First-principles data

AgAl, (11-20) slab, ~9 Å thick, outermost Al replaced by Ga
functional: PBE+D3(BJ)
WF: 4.05 eV

(11-20) rhombohedral Cu6Zn surface (R-3m), 5.1 Å slab
functional: DFT-PBEsol
WF: 4.47 eV

(001) orthorhombic W2MoSi6 surface (C222), 19.8 Å slab
functional: DFT-PBE
WF: 4.21 eV

trigonal Te (P3121), (0001) surface, 9.9 Å film
functional: DFT-PBE
WF: 4.47 eV
observed: Te (P3121): work function 4.73 eV (thermal work function)

(10-10) trigonal Ti4Al2CN surface (P-3m1), 13.0 Å slab
functional: DFT-PBE
WF: 3.47 eV

(010) orthorhombic Ti5CN4 surface (Immm), 8.5 Å slab
functional: DFT-r2SCAN
WF: 3.04 eV

auricupride (Cu3Au), (111) surface plane, 4.3 Å slab
functional: optB86b-vdW
remark: doubtful: the k-mesh, or the interpolation on it, may be too coarse
WF: 5.12 eV

(001) orthorhombic WGeSi surface (Cmcm), 6.9 Å slab
functional: DFT (LDA)
WF: 4.58 eV

(110) CaF2-type NiSi2 surface, 5.8 Å slab
functional: DFT (LDA)
WF: 5.12 eV
observed: NiSi2 (Fm-3m): work function 5.03 eV

GeSc2Te4, Ga dopant on a Ge site in a sheet, 1 out of 4
functional: DFT (LDA)
WF: 5.77 eV

(11-20) hexagonal Au2AgPd surface (P-6m2), 4.3 Å slab
functional: DFT-r2SCAN
WF: 4.97 eV

(10-10) rhombohedral CoAg surface (R-3m), 5.4 Å slab
functional: DFT-PBEsol
WF: 4.57 eV